Calculated properties

| crystal | functional | remark | static k value |
|---|---|---|---|
| amorphous Ge62Nb26Hf12 oxide | r²SCAN | a learned potential made the glass | 10.616 |
| amorphous Si75Al16Ge9 oxide | r²SCAN | a learned potential made the glass | 4.378 |
| melt-quenched amorphous Al₂O₃-B₂O₃-SiO₂ (17.1 mol% B₂O₃ and 9.5 mol% SiO₂, balance Al₂O₃) | r²SCAN | a learned potential made the glass | 7.753 |
| melt-quenched amorphous Hf₀.₈₁Al₀.₁₂Si₀.₀₇O₁.₆₉N₀.₁₇ | r²SCAN | a learned potential made the glass | 16.600 |
| melt-quenched amorphous SiO₂-B₂O₃-P₂O₅ (21.2 mol% B₂O₃ and 3.8 mol% P₂O₅, balance SiO₂) | r²SCAN | a learned potential made the glass | 3.645 |
| amorphous Si74Zn20Ti6 oxide | r²SCAN | a learned potential made the glass | 5.531 |
| melt-quenched amorphous Si₀.₅₆Al₀.₄₄O₁.₅₅N₀.₁₅ | r²SCAN | a learned potential made the glass | 5.870 |
| amorphous Zr67Ti17Hf16 oxide | r²SCAN | a learned potential made the glass | 22.292 |
| amorphous Hf81Ti19 oxide | r²SCAN | a learned potential made the glass | 21.565 |
| amorphous In67Sn33 oxide | r²SCAN | a learned potential made the glass | 16.339 |
| melt-quenched amorphous Sc₂O₃/Ta₂O₅-doped HfO₂ (7.9 mol% Sc₂O₃ and 4.5 mol% Ta₂O₅) | r²SCAN | a learned potential made the glass | 21.321 |
| amorphous As43Ge27Te30 | r²SCAN | a learned potential made the glass | 18.781 |
| amorphous Zr81Hf19 oxide | r²SCAN | a learned potential made the glass | 23.116 |
| amorphous Zn51In40Sn9 oxide | r²SCAN | a learned potential made the glass | 15.316 |
| melt-quenched amorphous In₀.₄₆Zn₀.₃₇Sn₀.₁₇O₁.₄ | r²SCAN | a learned potential made the glass | 14.286 |
| melt-quenched amorphous Al₂O₃-doped ZrO₂ (22 mol% Al₂O₃) | r²SCAN | a learned potential made the glass | 18.254 |
| amorphous Y73Si15Zr12 oxynitride with 27% N | r²SCAN | a learned potential made the glass | 17.962 |
| melt-quenched amorphous Si₀.₇₁N₀.₁₃H₀.₁₆ (mass density 2.346 g cm⁻³) | r²SCAN | a learned potential made the glass | 13.534 |
| melt-quenched amorphous HfO₂-SiO₂-Al₂O₃ (36.2 mol% SiO₂ and 13 mol% Al₂O₃, balance HfO₂) | r²SCAN | a learned potential made the glass | 10.483 |
| melt-quenched amorphous SiO₂-GeO₂-MgO (33 mol% GeO₂ and 17 mol% MgO, balance SiO₂) | r²SCAN | a learned potential made the glass | 5.781 |
| amorphous Ta51Al49 oxide | r²SCAN | a learned potential made the glass | 12.192 |
| melt-quenched amorphous Ge₅₀S₃₄Ga₁₆ | r²SCAN | a learned potential made the glass | 16.827 |
| melt-quenched amorphous Al₂O₃-Ta₂O₅ (50 mol% Ta₂O₅, balance Al₂O₃) | r²SCAN | a learned potential made the glass | 11.727 |
| amorphous Ti76La24 oxide | r²SCAN | a learned potential made the glass | 26.091 |